First-principles data

1. antipolar o-Hf₀.₅Zr₀.₅O₂ (Pbca) with Ge substituted at 6.25% of the cation sites, zero pressure, one Hf₁₅Zr₁₅Ge₂O₆₄ SQS: DFT (r2SCAN) (remark: not checked against measurements) minimum pseudocubic lattice parameter 5.019 Å, intermediate pseudocubic lattice parameter 5.066 Å, longest pseudocubic lattice constant 5.218 Å
2. aqueous-phase [Ce(NH₃)(OH)(H₂O)₇]3+, capped square antiprismatic, singlet: ωB97M-V/SMD//B3LYP-D4 with no outer waters ε_HOMO -11.735 eV, energy of the lowest unoccupied molecular orbital (which may be diffuse) -2.268 eV, solvation energy ΔE_solv in implicit solvent -1824.6 kJ mol⁻¹, dipole moment μ about the centre of mass 10.15 D
3. amorphous In-Ga-Zn oxide (In:Ga:Zn = 1:1:4), O atom (bonded to 2 Ga and 1 Zn; to 2 Ga and 2 Zn without the defect; 3.69 Å from the defect) at an O vacancy (charge +2; the missing O was bonded to 1 In, 1 Ga and 2 Zn; nearest metals Ga at 2.0 Å, Zn at 2.1 Å, Zn at 2.6 Å, In at 2.7 Å and Zn at 3.2 Å): LAK on r²SCAN geometries (remark: such values missed their lab check; a learned potential made the glass; includes a lasting rearrangement of the glass) C_Q(¹⁷O) 4.60 MHz
4. fcc Cu Σ5 (210)[001] symmetric tilt grain boundary with Cl segregant, substituted for Cu, areal solute concentration 3.5 atoms/nm²: PBEsol + Landauer transport (remark: the same calculation in r2SCAN missed its lab check on pure metals' clean boundaries; the solute changed the boundary's structure; may not be converged) solute-induced increase in specific grain boundary resistance 0.596 fΩ m², area-normalized resistance 0.735 fΩ m², average reflection probability R 46.1 %, specific Landauer conductance (per unit area) 0.6263 ×10¹⁵ S/m²
5. Cl atom loss from gaseous VCl₂ to form VCl: CCSD(T)//ωB97X-D3(BJ) (remark: not checked against measurements) bond cleavage energy at 0 K 4.99 eV
6. Ge (Fd-3m) with Sb on 3.12% of the Ge sites (1.4×10²¹ cm⁻³), periodic array of neutral dopants, at the undoped r2SCAN lattice, no spin-orbit coupling, conduction band edge taken at L: LAK on r²SCAN geometries (remark: not checked against measurements; the sampled k-points may miss some valleys) Fermi energy above the conduction band edge for jellium doping of the pure host to the same electron density 0.483 eV
7. benzaldehyde adsorbed on β-Si3N4(0001) with 6.0 F and 6.0 NH per nm², associative (non-dissociative) adsorption at 0.67 nm⁻²: r²SCAN+rVV10 min. d(H···O), H-bond with surface N-H as the donor 2.11 Å, largest change in C-C bond length on adsorption -0.012 Å
8. hexagonal La₃ZrSb₅ in P6₃/mcm, hexagonal, structure optimized with r2SCAN: LAK + Boltzmann transport with a constant mean free path (remark: not checked against measurements; without dispersion, so weakly bound layers or chains may lie too far apart) Δρ_⊥/ρ_0 (orbital, averaged over three axes, Bλ = 100 T·nm) 3.9 %, Δρ_⊥/ρ_0 (orbital, averaged over three axes, Bλ = 1000 T·nm) 61 %, longitudinal orbital magnetoresistance Δρ/ρ at Bℓ = 100 T nm, averaged over three axes 2.6 %, longitudinal orbital magnetoresistance Δρ/ρ at Bℓ = 1000 T nm, averaged over three axes 32 %
9. the gas-phase reaction Mo(OiPr)5 → Mo(OiPr)4 + OiPr: a collision-limit estimate on ωB97M-V//PBE0-D3(BJ) (remark: not checked against measurements; a ground state's spin is unsure) log₁₀ of the upper-bound high-pressure-limit rate coefficient in s⁻¹ at 200 °C -12.5, log₁₀ of the upper-bound high-pressure-limit rate coefficient in s⁻¹ at 300 °C -6.7, log₁₀ of the upper-bound high-pressure-limit rate coefficient in s⁻¹ at 400 °C -2.7
10. gaseous Ca(allyl)2, name: bis(allyl)calcium: binary-encounter-Bethe (BEB) theory on Hartree-Fock orbitals with an ωB97M-V threshold (remark: not checked against measurements) maximum total EI cross section 18.9 Å², energy of the electron-impact ionisation cross-section maximum 66 eV
11. an adlayer of (CH3)3CN on Al-terminated Al3Ta(110), 1.86 nm² cell: rev-vdW-DF2 (remark: the surface itself rearranges; at best metastable in rev-vdW-DF2; may be far too high, as forms that rebuild the surface were set aside) surface work function at 5.4 adsorbates/nm² 3.27 eV
12. zinc-blende SiGe, C in an interstitial position, chemically ordered alloy, total spin moment of 0 μ_B in the 0 charge state and 1 μ_B in the -1 charge state: DFT (r2SCAN) (remark: this method missed its lab check) (0/-) acceptor level above the valence band 0.60 eV, (0/-) acceptor level below the conduction band 0.17 eV
13. LiTaO3 in R3c, LiNbO3-type structure, in compression along [0001], other stresses relaxed: DFT (r2SCAN) E_strain at 0.8% compressive strain 0.5 meV/atom, E_strain at 2% compressive strain 3.2 meV/atom, E_strain at 4% compressive strain 12.7 meV/atom, E_strain at 6% compressive strain 28.8 meV/atom, E_strain at 8% compressive strain 51.6 meV/atom, E_strain at 10% compressive strain 81.3 meV/atom
14. amorphous In-Ga-Zn oxide (In:Ga:Zn = 1:3:6), O atom (bonded to 1 Ga and 2 Zn; to 2 Ga and 2 Zn without the defect; 3.11 Å from the defect) at interstitial H (charge -1; as a hydroxyl; nearest metals Ga at 2.4 Å, Zn at 2.5 Å, Zn at 2.6 Å, Zn at 2.7 Å and Ga at 2.9 Å): HSE06 on r²SCAN geometries (remark: such values missed their lab check; a learned potential made the glass; metals trap two of the electrons, and in HSE06 such forms are almost never as stable as charge +1; includes a lasting rearrangement of the glass) C_Q(¹⁷O) 5.73 MHz
15. fluorinated silica glass (SiOF) at 7 at.% F (simulated as Si₃₆F₈O₆₈), reaction Si-O + H2 → Si-H + H-O of one molecule with one Si-O bond, for one representative 1.62 Å Si–O bond, attacked Si coordinated by 4 O, leaving O by 2 Si, Si–O–Si angle 128°: PBE0-D3(BJ) on r²SCAN+rVV10 geometries (remark: barely checked against measurements; the glass is a bond-switching model; probably about 0.2 eV too low, to judge by coupled cluster on molecules; a higher saddle may lie on the way) ΔE‡ (relative to the separated gas molecule and glass) 2.64 eV, E_TS − E(lowest state of the molecule beside the bond) 2.79 eV
16. orthorhombic SrPb in Cmcm, orthorhombic, r2SCAN-optimized geometry with lattice parameters c < a < b: r²SCAN with spin–orbit coupling + Boltzmann transport with a constant mean free path (remark: not checked against measurements) Δρ_⊥/ρ_0 (orbital, averaged over three axes, Bλ = 100 T·nm) 1.2 %, Δρ_⊥/ρ_0 (orbital, averaged over three axes, Bλ = 1000 T·nm) 41 %, longitudinal orbital magnetoresistance Δρ/ρ at Bℓ = 100 T nm, averaged over three axes 0.33 %, longitudinal orbital magnetoresistance Δρ/ρ at Bℓ = 1000 T nm, averaged over three axes 6.9 %